First-principles data

| Formula | Case | Method | Remark | Result |
|---|---|---|---|---|
| initially clean Al(100) surface with O at a coverage of 6.3 × 10¹⁴ cm⁻² | recoil ejection of O from the surface, kick along the outward normal to the O atom, which has 3 O-Al bonds to the surface and is outermost, 1.27 nm² cell at 0 K | r2SCAN molecular dynamics | this method missed its lab check on differences between elements' cohesive energies; from the kinematics of one elastic head-on hit from behind, so not a sputtering threshold | minimum He ion energy to give the threshold recoil 16.5 eV; minimum Ne ion energy to give the threshold recoil 10.7 eV; minimum Ar ion energy to give the threshold recoil 13.0 eV; minimum Kr ion energy to give the threshold recoil 19.7 eV; minimum Xe ion energy to give the threshold recoil 27.3 eV; minimum electron energy to give the threshold recoil 72.1 keV |
| V_Si near the interface of HfO2/SiO2 on Si(110) | 0.8 Å into the Si from interface 1, the upper (110) face of Si against SiO2, at a site bonded to 1 O + 3 Si | TASK | one site in one model; includes a wider rearrangement of the stack; the carrier is trapped on other atoms nearby; the same calculation in HSE06 missed its lab check | effective correlation energy U (charge 0) 2.25 eV; effective correlation energy U (charge -1) 0.56 eV |